0.25 ML O(fcc)/Ir(111)-(2×2), surface Ir atom (bonded to O and 9 Ir, and to W of the adsorbate; 1.1 Å below the adsorbate-free surface's top heavy atom; one of 2 alike) beside reacted W(CO)6 (split into C4O4W (on Ir and O) and 2 × CO (on Ir)), adsorbed at an areal density of 0.98/nm² / r2SCAN+rVV10 (remark: other products may be lower) / d_Ir-O: 2.03 Å / smallest bonded Ir–Ir distance: 2.62 Å / longest Ir-Ir bond distance: 2.85 Å / substrate–adsorbate bond distance d(Ir–W): 2.95 Å